formula; symmetry; case; theory; remark; result
tetragonal Al2GeS; I-42d, #122; -; GGA-PBEsol; -; extinction coefficient at 193 nm 2.304
Sr2ZrO2Te2; I4/mmm; -; LDA; -; extinction coefficient at 193 nm 2.057
orthorhombic Ti2OF5; Imm2, #44; -; GGA-PBEsol; doubtful: two programs disagree under PBEsol; extinction coefficient at 193 nm 0.598
rhombohedral NbAg3Se3Te; R3m, #160; -; GGA-PBEsol; -; extinction coefficient at 193 nm 1.144
tetragonal In2Al3CuSe8; P-4, #81; -; GGA-PBEsol; -; extinction coefficient at 193 nm 2.204
tetragonal HfAc2N2Se2; I4/mmm, #139; -; GGA-PBEsol; -; extinction coefficient at 193 nm 2.281
monoclinic Be2SnCdTe4; C2, #5; -; GGA-PBEsol; -; extinction coefficient at 193 nm 2.349
tetragonal CuIrW; I4mm, #107; -; r²SCAN; doubtful: two programs disagree under PBEsol; extinction coefficient at 193 nm 2.854
trigonal Tl2PtF6; P-3m1, #164; -; GGA-PBEsol; doubtful: two programs disagree under PBEsol; extinction coefficient at 193 nm 1.086
orthorhombic AuFr4Br3; Cmmm, #65; -; GGA-PBEsol; -; extinction coefficient at 193 nm 0.613
orthorhombic Al4Ga4P5As3; Pmm2, #25; at 8 GPa; M11-L; doubtful; extinction coefficient at 193 nm 2.912
trigonal BiMgRbCl6; P312, #149; -; AK13; -; "extinction coefficient at 193 nm 1.589; long-wavelength refractive index (mean over directions) 1.573; birefringence (extraordinary less ordinary index) -0.111"
tetragonal YLiO2; P4/nmm, #129; -; rev-vdW-DF2; -; extinction coefficient at 193 nm 0.758
Cs4Ge2Cl4IBr3; Amm2; -; GGA-PBEsol; doubtful; extinction coefficient at 193 nm 0.818
orthorhombic SnBa3O4; Amm2, #38; -; GGA-PBEsol; -; extinction coefficient at 193 nm 0.937
monoclinic Ga2Rb2As2O; C2/m, #12; -; GGA-PBEsol; -; extinction coefficient at 193 nm 1.983
Zn2Hg2Se3S; Pm; -; GGA-PBEsol; -; extinction coefficient at 193 nm 1.744
orthorhombic WScN3; Pmc21, #26; -; GGA-PBEsol; -; extinction coefficient at 193 nm 2.142
monoclinic Ta2O5; C2/m, #12; -; GGA-PBEsol; doubtful: two programs disagree under PBEsol; extinction coefficient at 193 nm 1.260
LaNa3Se3; R-3; -; GGA-PBEsol; -; extinction coefficient at 193 nm 1.909
orthorhombic PF3; Ama2, #40; -; G0W0+BSE; -; extinction coefficient at 193 nm 0.000
TlNbF8; Amm2; -; GGA-PBEsol; doubtful: two programs disagree under PBEsol; extinction coefficient at 193 nm 1.104
cubic perovskite NbKO3; -; +3% uniaxial strain along [001]; r²SCAN; doubtful: two programs disagree under PBEsol; extinction coefficient at 193 nm 0.612
cubic CaGeSe2; Fd-3m, #227; -; GGA-PBEsol; -; extinction coefficient at 193 nm 1.994
cubic YbCsF3; Pm-3m, #221; -; HSE06+BSE; -; extinction coefficient at 193 nm 0.000
FeNiHf2O6; R3; -; r²SCAN; doubtful: two programs disagree under PBEsol; extinction coefficient at 193 nm 0.886
Mg2ZnS2Se; I4mm; -; GGA-PBEsol; -; extinction coefficient at 193 nm 2.179
tetragonal CuAgCa2S2F2; P-4m2, #115; -; GGA-PBEsol; -; extinction coefficient at 193 nm 1.309
NaHSe; C2/m; -; HSE06+D3(BJ); doubtful; extinction coefficient at 193 nm 1.024
cubic AlCoNbLi; F-43m, #216; -; SG4; -; "extinction coefficient at 193 nm 2.636; birefringence (extraordinary less ordinary index) 0.000"
trirutile-type Bi2MgO6; -; +2% biaxial strain in the (001) plane; GGA-PBEsol; doubtful: two programs disagree under PBEsol; extinction coefficient at 193 nm 0.832
hexagonal RhSrO3; P63/mmc, #194; -; GGA-PBEsol; doubtful; extinction coefficient at 193 nm 1.395